DFT results

Cs<sub>2</sub>MnO<sub>3</sub> in Cmce
functional: r2SCAN+U
V/N: 21.9 Å³/atom

AsSe<sub>3</sub>Y<sub>4</sub> in P4/mmm
functional: r²SCAN
magnetic moment: 0.00 μ_B/atom